DFT results

1. FeTeO3F [P21/c], (001) surface, 6.2 Å film: PBEsol (remark: not the ground state) total magnetic moment per atom 0.83 μB per atom